Simulation summary

Compound; Symmetry; Case; Functional; Remark; Result; measured
magnetite (Fe3O4); Fd-3m; +4.5% shear strain between [110] and [001]; HSE06; -; largest single-site spin moment (m_max) 4.129 μB; unstrained Fe3O4 (Fd-3m): ordered moment 3.6 μB (single crystal, for Fe, 298 K, B (octahedral) site, possibly 1.2% Ti, room temperature uncertain)
Al10TiW; #149; biaxially strained by +1.5% in the (0001) plane, cell otherwise fixed; r²SCAN; doubtful; "largest single-site spin moment (m_max) 0.777 μB; strain energy Es 6.119 meV atom⁻¹; mean in-plane stress σ∥ (positive = tensile) 4.041 GPa"; -
CsNiO2; #63; spins antiparallel between neighbouring (010) planes; PBEsol+SOC; -; "largest single-site spin moment (m_max) 0.603 μB; maximum on-site orbital magnetic moment (absolute value) 0.065 μB"; -
Cu3Nb2S8; #164; -; HSE06+D3(BJ); -; largest single-site spin moment (m_max) 0.383 μB; -
CrNa2ScSe4; #10; uud spin arrangement; PBEsol; -; "largest single-site spin moment (m_max) 2.905 μB; ΔE relative to the FM-initialised state 8.722 meV per Cr atom"; -
Bi2EuMg; #139; -; HSE06; -; largest single-site spin moment (m_max) 7.011 μB; -
BaCo4O8Sr; #147; -; PBEsol; -; largest single-site spin moment (m_max) 2.041 μB; -
CoSn; Pm-3m; on the lattice of CoAl; vdW-DF-cx; doubtful; largest single-site spin moment (m_max) 0.000 μB; -
Cr3GaSe8Ti; #160; uud spin arrangement; r²SCAN; -; "largest single-site spin moment (m_max) 3.032 μB; ΔE relative to the FM-initialised state 42.16 meV per Cr atom"; -
rhombohedral BiFeO3; R3c; -1% biaxial strain in the (11-20) plane; mTASK; -; largest single-site spin moment (m_max) 4.192 μB; unstrained BiFeO3 (perovskite, R3c): ordered moment 3.7 μB (for Fe, neutron diffraction)
orthorhombic CuO2Sr; -; -; HSE06; -; largest single-site spin moment (m_max) 0.715 μB; -
PuF3 (plutonium trifluoride); #194; -; HSE06; -; largest single-site spin moment (m_max) 4.456 μB; -